DFT results

Crystal; Symmetry; Functional; Remark; Result
NiFe3O6; R3; r2SCAN+U; the magnetic order is undecided; net magnetic moment μ 0.20 μ_B/atom
Li7Pd; P-6m2; r²SCAN; -; "crystal density 1.91 g/cm^3; formation energy ΔEcp relative to the most competing phases 35 meV atom⁻¹; atomization energy per atom 2.00 eV atom⁻¹; DOS at the Fermi level 0.38 per eV per atom"